Crystal & System & Functional & Remark & Result \\
\hline
amorphous oxide of In and Ga in the atomic ratio 1:2 & Ga atom (bonded to 5 O and 1 H; to 5 O without the defect; 1.87 Å from the defect) at interstitial H (charge -1; as H on metal; nearest metals Ga at 1.7 Å, Ga at 1.9 Å, In at 3.3 Å, Ga at 3.4 Å and Ga at 3.4 Å) & HSE06 on r²SCAN geometries & such values missed their lab check; a learned potential made the glass; usually not the lowest form at this charge & quadrupole coupling C_Q of ⁷¹Ga -12.0 MHz \\
amorphous In-Ga-Zn oxide (In:Ga:Zn = 1:4:1) & Ga atom (bonded to 4 O; to 5 O without the defect; 2.18 Å from the defect) at an O vacancy with one H 2.5 Å away (charge +1; as H on metal; the missing O was bonded to 3 Ga; the metals nearest to the vacant site are Ga at 1.8 Å, Ga at 2.2 Å, Ga at 2.3 Å, Zn at 2.8 Å and Ga at 3.1 Å) & HSE06 on r²SCAN geometries & such values missed their lab check; a learned potential made the glass & quadrupole coupling C_Q of ⁷¹Ga 18.6 MHz \\
amorphous Ga-Zn oxide (Ga:Zn = 2:1) & Ga atom (bonded to 4 O; 3.24 Å from the defect) at an O vacancy with one H 2.2 Å away (charge -1; as H on metal; the missing O was bonded to 2 Ga and 1 Zn; the metals nearest to the vacant site are Ga at 1.2 Å, Zn at 1.9 Å, Ga at 2.4 Å, Ga at 2.7 Å and Zn at 3.1 Å) & r²SCAN & such values missed their lab check; a learned potential made the glass; metals trap two of the electrons; the sign means little, as η is near 1 & quadrupole coupling C_Q of ⁷¹Ga -13.8 MHz; field-gradient asymmetry η 0.98 \\
amorphous oxide of Ga and Zn in the atomic ratio 5:1 & Ga atom (bonded to 4 O; 3.41 Å from the defect) at an O vacancy with one H 2.9 Å away (charge -1; as H on metal; the missing O was bonded to 3 Ga; the metals nearest to the vacant site are Ga at 1.5 Å, Ga at 1.6 Å, Ga at 2.1 Å, Ga at 3.1 Å and Ga at 3.5 Å) & HSE06 on r²SCAN geometries & such values missed their lab check; a learned potential made the glass; metals trap two of the electrons; the sign means little, as η is near 1 & quadrupole coupling C_Q of ⁷¹Ga 20.1 MHz \\
amorphous Ga-Zn oxide (Ga:Zn = 1:1) & Ga atom (bonded to 5 O at 1.88 to 2.18 Å), defect-free, quenched sample 6 & LAK on r²SCAN geometries & such values missed their lab check; a learned potential made the glass & quadrupole coupling C_Q of ⁷¹Ga -16.7 MHz \\
amorphous oxide of In and Ga in the atomic ratio 1:5 & Ga atom (neighbours O at 1.77, 1.87, 1.88 and 2.06 Å; nearest metal Ga at 2.95 Å; 2.31 Å from the defect) at an O vacancy (charge +2; the missing O was bonded to 1 In and 2 Ga; nearest metals Ga at 2.1 Å, Ga at 2.3 Å, In at 2.4 Å, Ga at 3.1 Å and Ga at 3.2 Å) & LAK on r²SCAN geometries & such values missed their lab check; a learned potential made the glass; includes a lasting rearrangement of the glass & quadrupole coupling C_Q of ⁷¹Ga -21.2 MHz; field-gradient asymmetry η 0.83 \\
In-Ga-Zn oxide (amorphous, 2:3:1 metal atomic ratio) & Ga atom (bonded to 5 O; 3.66 Å from the defect) at interstitial H (charge -1; as H on metal; nearest metals In at 1.7 Å, In at 3.0 Å, Ga at 3.1 Å, Ga at 3.3 Å and Ga at 3.6 Å) & r²SCAN & such values missed their lab check; a learned potential made the glass; usually not the lowest form at this charge & quadrupole coupling C_Q of ⁷¹Ga -7.4 MHz; field-gradient asymmetry η 0.70 \\
In-Ga-Zn oxide (amorphous, 3:2:1 metal atomic ratio) & Ga atom (bonded to 4 O; 2.38 Å from the defect) at interstitial H (charge -1; as H on metal; nearest metals Ga at 1.7 Å, Zn at 1.7 Å, Ga at 2.4 Å, In at 2.9 Å and In at 2.9 Å) & LAK on r²SCAN geometries & such values missed their lab check; a learned potential made the glass; usually not the lowest form at this charge & quadrupole coupling C_Q of ⁷¹Ga 19.5 MHz \\
In-Ga-Zn oxide (amorphous, 1:2:1 metal atomic ratio) & Ga atom (bonded to 5 O at 1.88 to 2.01 Å), pristine, quenched model 8 & r²SCAN with semicore states & such values missed their lab check; a learned potential made the glass; the sign means little, as η is near 1 & quadrupole coupling C_Q of ⁷¹Ga 11.3 MHz \\
In-Ga-Zn oxide (amorphous, 1:1:2 metal atomic ratio) & Ga atom (bonded to 4 O; 3.75 Å from the defect) at an O vacancy with one H 3.1 Å away (charge -1; as H on metal; the missing O was bonded to 2 Ga and 1 Zn; the metals nearest to the vacant site are In at 1.8 Å, Zn at 2.1 Å, Ga at 2.7 Å, In at 3.0 Å and Ga at 3.1 Å) & r²SCAN & such values missed their lab check; a learned potential made the glass; it may ionize in a larger cell; metals trap two of the electrons, and in HSE06 such forms are almost never as stable as charge +1; the sign means little, as η is near 1 & quadrupole coupling C_Q of ⁷¹Ga 16.8 MHz; field-gradient asymmetry η 0.92 \\
am-Ga2O3 & Ga atom (bonded to 4 O; 3.55 Å from the defect) at an O vacancy holding two H (charge +2; as one H on metal and a hydroxyl; the missing O was bonded to 3 Ga; nearest metals Ga at 1.7 Å, Ga at 2.1 Å, Ga at 2.9 Å, Ga at 3.3 Å and Ga at 3.4 Å) & LAK on r²SCAN geometries & such values missed their lab check; a learned potential made the glass & quadrupole coupling C_Q of ⁷¹Ga -14.4 MHz \\
amorphous InGaZnO4 (cooled at 3 K/ps) & Ga atom (bonded to 4 O; 3.50 Å from the defect) at an O vacancy (charge +2; the missing O was bonded to 1 Ga and 2 Zn; nearest metals Zn at 2.2 Å, Ga at 2.7 Å, Zn at 2.8 Å, Zn at 3.0 Å and Ga at 3.5 Å) & r²SCAN & such values missed their lab check; a learned potential made the glass; includes a lasting rearrangement of the glass & quadrupole coupling C_Q of ⁷¹Ga 18.0 MHz; field-gradient asymmetry η 0.34 \\
amorphous oxide of In and Ga in the atomic ratio 2:1 & Ga atom (bonded to 4 O; 3.15 Å from the defect) at an O vacancy holding one H (charge -1; as H on metal; the missing O was bonded to 1 In and 2 Ga; nearest metals In at 1.5 Å, Ga at 2.1 Å, Ga at 2.1 Å, In at 3.2 Å and Ga at 3.4 Å) & HSE06 on r²SCAN geometries & such values missed their lab check; a learned potential made the glass; the structure isn't a minimum in HSE06; it may ionize in a larger cell; metals trap two of the electrons, and in HSE06 such forms are almost never as stable as charge +1 & quadrupole coupling C_Q of ⁷¹Ga 22.2 MHz \\